Simulation summary

crystal; space group; theory; result
Al3Sc2Zn3; Pmmm, #47; r2SCAN meta-GGA; "plasma frequency 5.23 eV; rms Fermi velocity 6.41 ×10⁵ m/s; resistivity times mean free path 12.4 ×10⁻¹⁶ Ω m²; lowest plasma frequency 4.77 eV; highest plasma frequency 5.55 eV; resistivity times mean free path along best axis 10.7 ×10⁻¹⁶ Ω m²"
CCo2SiYb2; Immm, #71; r2SCAN meta-GGA; "states at the Fermi level per eV per atom of its element (Yb 5d) 0.24; states at the Fermi level per eV per atom of its element (Yb 4f) 2.71; states at the Fermi level per eV per atom of its element (Co 3d) 0.58; states at the Fermi level per eV per atom of its element (Si 3p) 0.24; states at the Fermi level per eV per atom of its element (C 2p) 0.18"
InNa3O4Rb2; Pnnm, #58; r2SCAN meta-GGA; formation energy -1.5 eV per atom
Al2Au2Ca; I4/mmm, #139; r2SCAN meta-GGA; "colour CIELAB (L*) 84; colour CIELAB (a*) 7; colour CIELAB (b*) 3; colour CIELAB (C*) 8"